Simulation summary

| Formula | Symmetry | Functional | Remark | Mixing energy relative to Zr3NbTi4Si8 and Hf3NbTi4Si8 in the Pmm2 structure [meV per atom] |
|---|---|---|---|---|
| HfNbSi8Ti4Zr2 | Pmm2 | LDA (VWN) | doubtful: it includes the strain energy of another functional's geometry | 1.124 |